Calculated properties

1. bare Mo(110), reaction MoF6 → MoF5* + F* at a full inhibitor layer of acetylacetone (enol) (bound by Hacac → C5H7O2* + ½ H2; 3.3 per nm²), 1.54 nm² cell: r2SCAN+rVV10 Bader charge of the reacting F atom at the transition state -0.78 e